Computed values

With PBEsol, we obtain for the (110) surface of TiNbV (space group P4/nmm) (6.7 Å film) a work function of 4.67 eV.
Calculations on a (110)-oriented film of ScZr4N5 (roughly 10 Å in thickness, corresponding to a {210} face of the cubic parent) with rev-vdW-DF2 yield a work function of 2.68 eV.